{"compound": "CaGeN", "space_group": "P4/nmm", "method": "r²SCAN", "elastic stiffness constant C11 [GPa]": 132, "elastic stiffness constant C12 [GPa]": 61.2, "elastic stiffness constant C13 [GPa]": 37.5, "elastic stiffness constant C33 [GPa]": 293, "elastic stiffness constant C44 [GPa]": 51.6, "elastic stiffness constant C66 [GPa]": 57.7}
{"compound": "Au2Al", "space_group": "Pnma", "method": "r²SCAN", "CIELAB lightness L*": 89, "redness (a*)": -1, "b* value": 0.00, "CIE 1976 a,b chroma": 1}
{"compound": "IrHf3N", "space_group": "Cmcm", "method": "r²SCAN", "formation energy [eV per atom]": -1.31}
{"compound": "IrFeZr", "space_group": "Imma", "method": "r²SCAN", "4d-projected electron count per Zr site in the occupied bands": 3.1, "occupied Zr 4d band centre relative to E_F [eV]": -2.59, "3d-projected electron count per Fe site in the occupied bands": 6.6, "occupied Fe 3d band centre relative to E_F [eV]": -3.00, "5d-projected electron count per Ir site in the occupied bands": 8.0, "occupied Ir 5d band centre relative to E_F [eV]": -3.49}